DFT results

crystal & space group & system & theory & remark & result \\
\hline
monoclinic HfO$_2$ & P2$_1$/c, #14 & Li at the Hf position, spin magnetic moments of 3 and 2 μB in charge states +2 and +1, respectively & HISS & the same atoms are lower as another defect; the spin is unsure; such values missed their lab check & accepting-mode phonon energy ħΩ for charge state +2, along the +2/+1 configuration coordinate 27 meV; lattice relaxation energy in charge state +1, starting from the relaxed structure of charge state +2 1.47 eV; Huang–Rhys factor in charge state +1, starting from the geometry of charge state +2 44; accepting-mode phonon energy ħΩ for charge state +1, along the +2/+1 configuration coordinate 29 meV; FWHM at 0 K of the luminescence from electron capture by a centre of charge +2 0.56 eV \\
dissociation of adsorbed SiH$_4$ into adsorbed SiH$_3$ and H on F-precovered Mo(110) (10.7 F atoms per nm²) & - & surface cell area 1.12 nm² & harmonic transition-state theory on optB88-vdW//rev-vdW-DF2 & the same calculation in rev-vdW-DF2 missed its lab check on clean surfaces' barriers; the layer has a lower arrangement that the search missed; the layer rearranges into a higher form than its reference, and a lower one may exist & base-10 logarithm of the reaction probability per incident gas molecule at 300 °C, if not blocked by the layer 0.0 \\